Calculations on GdNbO4 (I41/amd) with r²SCAN yield a largest atomic moment of 6.88 μB, a magnetisation of 0.00 T and a lead of parallel spins over the best other order of -1 meV per magnetic atom.

Calculations on IrSbPS4Cl3 (P-1, #2) with r2SCAN+rVV10 yield a density of 3.77 g/cm³ and a cohesive energy of 3.64 eV/atom.

Calculations on Ni8MnO9 (P-31m) with r2SCAN+U yield a volume of 9.3 Å³ per atom.

Calculations on an Al13Ga2La15Pb2O48(11-20) slab (R3, #146) with r²SCAN yield a surface energy of 1.41 J/m².

With r2SCAN+rVV10, we obtain for HfHg2Se2 (P-3m1, #164) an energy of formation of -0.88 eV per atom.

Calculations on an In5Tl4NaSe10(100) slab (I4/mcm, #140) with r2SCAN+rVV10 yield a surface energy of 0.33 J/m².

With r²SCAN, we obtain for the (109) surface of Mn2FeAl4Si2 (I4/mmm) (no spin) (remark: may be polar) a surface energy of 2.35 J/m².

Calculations on LaWB4 (Pbam) with r2SCAN+rVV10 yield a shear modulus of 181 GPa and a Young's modulus of 420 GPa.

With r²SCAN, we obtain for Ti3GeSi2 (Pnma, #62) a shear modulus of 97 GPa and a Young's modulus of 238 GPa.

Calculations on W7Ge (P4/nmm, #129) with r²SCAN yield a volume of 15.7 Å³ per atom.

Calculations on Rb3La2V3O12 (C2/c) with r²SCAN yield an energy of formation of -2.93 eV per atom.

With the study of a defect (r2SCAN, against HSE06's band edges), we obtain for Al on Si's site in Ba3In8Al6Si6O35F2 (C2) a defect's formation energy in mid-gap, under the growth that favours it of 1.59 eV.

With r²SCAN, we obtain for W2Ca9O9 (P4/nmm, #129) a largest atomic moment of 0.33 μB and a lead of parallel spins over the best other order of 10 meV per magnetic atom.

With r2SCAN+rVV10, we obtain for K19InSnC11N22 (P1, #1) a volume of 18.1 Å³ per atom.

Calculations on WFe5Sr9O21 (C2/m, #12) with r2SCAN+U (remark: the magnetic order is undecided) yield a net moment of 0.33 μB per atom.

Calculations on Sr3Ge2 (P4/mbm, #127) with r²SCAN (remark: the magnetic order is undecided) yield a net moment of 0.05 μB per atom.